DFT results

Task: estimate the vdW-DF-cx result for the (100) surface of Pd3Ni (space group I4/mmm, no. 139) (slab thickness = 5.7 Å).
Answer: net moment 0.44 μB/atom

Q: What does PBEsol+U give for the (11-20) surface of NaCrSe2 (space group R3m, no. 160) (slab thickness = 9.3 Å)?
A: The net moment is 0.75 μB/atom.

Task: estimate the SOGGA result for Cs2SrMnBr6 (space group P-3m1, no. 164).
Answer: net moment 0.50 μB/atom

Task: estimate the LDA result for a sheet of MnS2 (space group R-3m) (1 layer).
Answer: net moment 0.91 μB/atom

Task: estimate the PBEsol+U+D3(BJ) result for Cs2NpBr6 (space group Fm-3m, no. 225).
Answer: net moment 0.33 μB/atom

Q: What does r2SCAN+rVV10 give for the (001) surface of Ta2TiO6 (space group P42/mnm, no. 136) (slab thickness = 13.3 Å)?
A: The net moment is 0.07 μB/atom.

Q: What does r²SCAN give for the (110) surface of BaSr2CrF8 (space group P-1, no. 2) (slab thickness = 7.1 Å)?
A: The net moment is 0.33 μB/atom.

Task: estimate the HSE06 result for the (100) surface of FeCo4Ge (space group C2/m) (14.9 Å film).
Answer: net moment 1.74 μB/atom